Computed values

The recoil ejection of HfF from the surface of rearranged form of amorphous HfO2 with F, then modified (O replaced by 2 F: 3.3 per nm²) (15.31 eV kick of the HfF group as a whole away from the surface along its normal, attached through 1 Hf-O and 5 Hf-F bonds, Hf 2.21 Å below the topmost atom, 1.19 nm² cell at 0 K, one trajectory, fragment = kicked atoms with any co-departing ligands, minus dropped ones) was studied in r²SCAN molecular dynamics (remark: may be off, as the trajectory didn't conserve energy well; a learned potential made the glass), where its peak retarding force on the leaving fragment equals 6.52 eV/Å and its Δz of the departing fragment at the maximum restoring force equals 1.34 angstrom.